First-principles data

amorphous ternary oxide containing indium and zinc in a mole ratio of 1 to 3, Zn atom (bonded to 4 O; 3.08 Å from the defect) at an O vacancy with one H 2.5 Å away (charge -1; as H on metal; the missing O was bonded to 1 In and 3 Zn; the metals nearest to the vacant site are Zn at 1.5 Å, Zn at 1.7 Å, In at 2.1 Å, Zn at 2.1 Å and Zn at 3.1 Å) by r²SCAN (remark: such values missed their lab check; a learned potential made the glass; it may ionize in a larger cell; metals trap two of the electrons, and in HSE06 such forms are almost never as stable as charge +1) → zinc-67 quadrupolar coupling C_Q -16.0 MHz, η (EFG) 0.51
GaN(0001), with OH on three in four of the top Ga atoms and H2O on the rest, after adsorbing 7.6 HCl per nm², reaction HCl(g) → HCl(surface, split or whole), 1.05 nm² cell by r2SCAN+rVV10 (remark: not checked against measurements; a rebuilt layer, which a real surface needn't reach; the polar slab has an unscreened field; the starting surface has a lower form) → mean ΔE_rxn from zero up to this coverage -1.34 eV, interval-averaged reaction energy (coverage from 5.7/nm² to the current coverage) -0.95 eV